Calculated properties

Compound	Symmetry	Method	Result
WRu$_{3}$ intermetallic	P-6m2	Eliashberg theory (on r2SCAN's linear response, with PBEsol's spin-orbit correction)	superconducting coherence length in the clean limit 42 nm; electron–phonon coupling constant times mean square phonon energy (r2SCAN, including any spin–orbit correction) 332 meV²; Allen-Dynes logarithmic average frequency ω$_{ln}$ (r2SCAN, any SOC correction included) 18.1 meV
tantalum telluride Ta$_{2}$Te	P4/nmm	Eliashberg theory (on r2SCAN's linear response, with PBEsol's spin-orbit correction)	superconducting coherence length in the clean limit 21.1 nm; electron–phonon coupling constant times mean square phonon energy (r2SCAN, including any spin–orbit correction) 170 meV²; Allen-Dynes logarithmic average frequency ω$_{ln}$ (r2SCAN, any SOC correction included) 11.4 meV
Hf4GaC2	Cmcm	r2SCAN	superconducting coherence length in the clean limit 1457 nm; clean-limit London penetration depth (r2SCAN) 63 nm; electron–phonon coupling constant times mean square phonon energy in r2SCAN 487 meV²; logarithmic moment ω$_{log}$ of the Eliashberg spectral function at the r2SCAN level 22.0 meV
hafnium zinc nitride Hf$_{3}$ZnN	Cmcm	Eliashberg theory (on r2SCAN's linear response, with PBEsol's spin-orbit correction)	superconducting coherence length in the clean limit 365 nm; electron–phonon coupling constant times mean square phonon energy (r2SCAN, including any spin–orbit correction) 240 meV²; Allen-Dynes logarithmic average frequency ω$_{ln}$ (r2SCAN, any SOC correction included) 15.1 meV
C$_{3}$Hf$_{8}$N$_{2}$	C2/m	r2SCAN	superconducting coherence length in the clean limit 3635 nm; clean-limit London penetration depth (r2SCAN) 75 nm; electron–phonon coupling constant times mean square phonon energy in r2SCAN 409 meV²; logarithmic moment ω$_{log}$ of the Eliashberg spectral function at the r2SCAN level 21.5 meV